DFT results

compound  case  functional  remark  Pt 4f7/2 BE (vs. EF, one-point calibration to experiment) [eV]  platinum 4f7/2 core-electron binding energy shift (ΔCEBE) from the same level in the substrate [eV]  initial-state term of ΔEB(Pt 4f7/2) relative to the substrate line [eV]  final-state contribution to the Pt 4f7/2 core-level shift relative to the substrate peak [eV]
adsorbate-free Pt(111)  surface Pt atom (bonded to 9 Pt, and to C of the adsorbate; 0.2 Å above the adsorbate-free surface's top heavy atom; one of 2 alike) beside the adsorbed product of the step Ru(dmbd)(CO)3 → Ru(dmbd)(CO)2* + CO* (dmbd = 2,3-dimethylbutadiene), surface coverage 0.94 nm⁻²  r2SCAN ΔSCF on r2SCAN+rVV10 geometries  its lab check passed, but had no case like this; the program warned about the relaxation's electronic state; the product may have lower forms  71.70  0.63  0.21  0.42